With r2SCAN+rVV10, we obtain for a surface O atom (bonded to 3 Al, and to Si of the adsorbate; 2.7 Å below the adsorbate-free surface's top heavy atom; one of 3 alike) beside the adsorbed product of the step O-H* + SiH3(NiPr2) → O-SiH3* + HNiPr2 on chlorinated α-phase Al₂O₃(0001) bearing 5.1 terminal chlorine (Cl) and 5.1 bridging OH groups per nm² (surface concentration Γ = 0.73 nm⁻²) (remark: the product may have lower forms) a distance from O to its nearest bonded Al neighbour of 1.87 Å, a length of the longest oxygen–aluminum bond of 2.01 Å and a r(O_surf–Si_ads) of 1.87 Å.